Calculated properties

Calculations on a lead-on-aluminum substitution (PbAl) (site 3 of 3) in intermetallic Au8Al3 (R-3c) (1 in every 12 substituted) with PBEsol yield a substitution energy of 1.95 eV.
With r²SCAN, we obtain for a molybdenum-on-iron substitution (MoFe) in intermetallic FePd3 (P6_3/mmc) (1 in every 6 substituted) a substitution energy of 0.44 eV.
Calculations on a manganese-on-titanium substitution (MnTi) (next to 1 Rh and 12 Ti) in intermetallic Ti5Rh (P4/mmm) (1 in every 20 substituted) with r²SCAN yield a substitution energy of 0.02 eV.
With SG4, we obtain for a silicon-on-gallium substitution (SiGa) (site 3 of 7) in Ga7P4As2Sb (R3m) (1 in every 21 substituted) (remark: doubtful: it includes the strain energy of another functional's geometry) a substitution energy of 1.32 eV.